formula  symmetry  system  method  remark  result
C6H18BGaO  P21/c  -  HSE06+D3  doubtful  hole effective mass m_h* harmonically averaged over directions 4.329 mₑ
Ca2SiTe4  P21/m  -  DFT-PBEsol  -  hole effective mass m_h* harmonically averaged over directions 0.325 mₑ
zinc-blende BeS  F-43m  -  DFT-PBEsol  -  hole effective mass m_h* harmonically averaged over directions 0.452 mₑ
AlB4N5  I-4m2  -0.5% (100) biaxial strain  GFN1-xTB (tight binding)  doubtful  hole effective mass m_h* harmonically averaged over directions 2.001 mₑ
K3Nb2S11  C2/c  -  DFT (r2SCAN)  doubtful  hole effective mass m_h* harmonically averaged over directions 7.263 mₑ
C8H9NSe  P-1  +0.75% biaxial strain in the (001) plane  rVV10  doubtful  hole effective mass m_h* harmonically averaged over directions 3.324 mₑ
Sr2LiAuO4  P4/mmm  -  MS-PBEl  -  hole effective mass m_h* harmonically averaged over directions 1.409 mₑ
ordered Cs1.5Rb0.25K0.25AuP  Cm  -  mBEEF  -  hole effective mass m_h* harmonically averaged over directions 1.307 mₑ
C14H8O2  P21/c  -  HSE06+D3  doubtful  hole effective mass m_h* harmonically averaged over directions 2.825 mₑ
ordered AlP0.5As0.5  Pmn21  under uniaxial strain of +2.4% in the [010] direction  DFT-PBEsol  -  hole effective mass m_h* harmonically averaged over directions 0.359 mₑ; strain energy E_s 4.324 meV per atom; uniaxial stress (tension positive) 2.721 GPa
Mg2PbCl6  P-31m  -  DFT (r2SCAN)  doubtful  hole effective mass m_h* harmonically averaged over directions 1.208 mₑ
BiNS2F6  Cmmm  [100]–[010] shear strain: +1.5%  HSE06+D3  doubtful  hole effective mass m_h* harmonically averaged over directions 1.518 mₑ
C10H10Ru  Pnma  +1.5% shear strain between [100] and [001]  TASK  doubtful  hole effective mass m_h* harmonically averaged over directions 6.163 mₑ
ScHOSe  P21/m  at the lattice parameters of LuHOSe  MS2  -  hole effective mass m_h* harmonically averaged over directions 0.715 mₑ
CdBr2  I-42d  -  DFT (r2SCAN)  -  hole effective mass m_h* harmonically averaged over directions 1.132 mₑ
SrGaTaO5  C2/c  under uniaxial strain of -1.5% in the [010] direction  DFT-PBEsol  -  hole effective mass m_h* harmonically averaged over directions 2.570 mₑ; strain energy E_s 1.975 meV per atom; uniaxial stress (tension positive) -2.917 GPa